{"compound": "clean Mo(110) + 7.2 F/nm²", "system": "recoil ejection of F from the surface, momentum imparted along the outward normal to the topmost atom, F, held to the surface by 3 F-Mo bonds, 0.84 nm² surface cell at 0 K", "method": "r2SCAN+rVV10 on r2SCAN geometries", "remark": "the same calculation in r2SCAN missed its lab check on differences between elements' cohesive energies", "unrelaxed removal energy of neutral F (all atoms fixed) [eV]": 5.48}
{"compound": "Si(111) with an on-top H monolayer (one per top Si) plus an additional 2.6 HCl per nm²", "system": "recoil ejection of Si from the surface, kick along the outward normal to the Si atom and not to its ligands, which has 1 Si-Si and 3 Si-Cl bonds to the surface or its ligands and lies 0.82 Å below the highest atom, 1.15 nm² cell at 0 K", "method": "r2SCAN+rVV10 on r2SCAN geometries", "remark": "the same calculation in r2SCAN missed its lab check on differences between elements' cohesive energies", "unrelaxed removal energy of neutral Si (all atoms fixed) [eV]": 12.42}
{"compound": "bare m-HfO2(-111) surface with HBr added (0.8 per nm²)", "system": "recoil ejection of H from the surface, H bonded to 1 surface O atom and 0.39 Å lower than the highest atom, initial velocity along the outward normal, 1.31 nm² supercell, T = 0 K", "method": "r2SCAN+rVV10 on r2SCAN geometries", "remark": "not checked against measurements", "unrelaxed removal energy of neutral H (all atoms fixed) [eV]": 5.22}
{"compound": "Si0.5Ge0.5(100) (2×1), H-capped on every dimer atom, with 3.3 nm⁻² of extra O added", "system": "recoil ejection of SiO2 from the surface, SiO2 with its bridging ligands kicked collectively along the outward normal, 1 Si–Ge + 1 Si–O + 2 O–Si bonds to the surface, Si depth 2.69 Å below the top atom, cell area 1.22 nm², 0 K", "method": "r2SCAN meta-GGA", "remark": "not checked against measurements", "frozen-geometry removal energy E_rem of neutral SiO2 [eV]": 13.30}
{"compound": "clean Cu(111) + 9.1 O/nm²", "system": "recoil ejection of Cu from the surface, kick along the outward normal to Cu, 6 Cu-Cu and 2 Cu-O bonds to the surface, 0.75 Å below the highest atom, 0.66 nm² cell at 0 K", "method": "r2SCAN+rVV10 on r2SCAN geometries", "remark": "the same calculation in r2SCAN missed its lab check on differences between elements' cohesive energies", "unrelaxed removal energy of neutral Cu (all atoms fixed) [eV]": 5.83}